Calculated properties

Ge2SeTe, free-standing 2D crystal
functional: HSEsol
calculated band gap: 1.0 eV

Al5Cu [P4/mmm, No. 123]
functional: DFT-LDA
cell volume per atom: 15 Å³/atom

Cs2PdBiSb [Amm2], 1 + 1 superlattice
functional: r²SCAN
cell volume per atom: 41 Å³/atom

W3NbTa2 [R-3m, No. 166]
functional: r²SCAN
cell volume per atom: 18 Å³/atom

ScSeF [P4/nmm]
functional: PET-MAD-S 1.6 (machine-learned potential)
c44: 40.84 GPa
highest Γ-point phonon frequency of the simulation cell: 349.1 cm^-1
isotropic Poisson ratio (VRH): 0.313
aggregate compressional wave velocity V_P: 5.615 km s⁻¹
aggregate shear-wave velocity V_S: 2.932 km s⁻¹
θ_D from the mean sound velocity: 394.1 K

Sn2Sr3Ba3O2 [R-3m, No. 166], (2+2) SL
functional: DFT-LDA
enthalpy of formation: -1.8 eV atom⁻¹

Sc3B [R-3m, No. 166]
functional: r²SCAN
enthalpy of formation: 0.0 eV atom⁻¹

Ni2ZrSiGe [P4/mmm, No. 123], (2+2) SL
functional: r²SCAN
density of states within about 0.4 eV of the Fermi energy: 0.595 states/eV per atom